[HSE06 on r2SCAN+rVV10 geometries] columnar-ordered Sc-substituted wurtzite GaN (Sc on 16.7% of cation sites, filled columns parallel to the c axis), stress-free, Ga40Sc8N48 cell, lowest unconstrained path found for polarization reversal in 48 formula units (remark: not checked against measurements): polarization switching barrier = 92.9 meV per formula unit